Computed values

crystal; symmetry; method; calculated band gap [eV]
BaSrGa; F-43m, cubic; rSCAN; 0.00
Pd2Tl3; P-3m1, trigonal; HSE03; 0.00
Y2La4Pd3Pt3; I4/mmm, tetragonal; HSE06; 0.00
Nb2W2VC5; P3m1; rSCAN; 0.00